KTaTe2 (P-6m2) by DD-r2SCANH with spin-orbit coupling -> excess of the least direct gap over the band gap by DD-r2SCANH 0.27 eV